Relaxed structures from a DFT study of the gas-phase protolysis NiH(tmeda)Cl + H2 → NiH2(tmeda) + HCl; tmeda: tetramethylethylenediamine

They can include metastable forms and fragments. Learned potentials proposed many of the starting structures.

The reactants' complex (6 C, 1 Cl, 19 H, 2 N and 1 Ni atoms, triplet), relaxed in ωB97X-D3(BJ):
29
pbc="F F F"
Ni -1.007 0.643 0.683
C 1.491 2.195 0.249
H 1.015 3.015 0.801
H 1.144 2.261 -0.789
H 2.59 2.315 0.285
N 1.085 0.916 0.846
C 1.527 0.863 2.249
H 1.078 1.702 2.798
H 1.172 -0.067 2.71
H 2.629 0.932 2.32
C 1.621 -0.23 0.09
H 1.558 -1.114 0.74
H 2.689 -0.077 -0.156
C 0.819 -0.466 -1.182
H 0.859 0.428 -1.82
H 1.258 -1.301 -1.759
N -0.597 -0.73 -0.871
C -1.445 -0.462 -2.041
H -2.496 -0.634 -1.77
H -1.178 -1.123 -2.886
H -1.337 0.59 -2.334
C -0.799 -2.117 -0.42
H -0.534 -2.829 -1.223
H -1.849 -2.253 -0.134
H -0.198 -2.32 0.474
Cl -1.544 -0.594 2.471
H -1.355 1.889 -0.194
H -4.347 -0.717 0.142
H -3.85 -0.715 0.72
